First-principles data

With r2SCAN+rVV10, we obtain for SiMe4 adsorbed on α-cristobalite SiO2(101) with 4.9 F per nm² (molecular adsorbate, areal density 0.61 nm⁻²) a shortest nonbonded H···Si distance between adsorbate H and surface Si of 3.08 angstrom.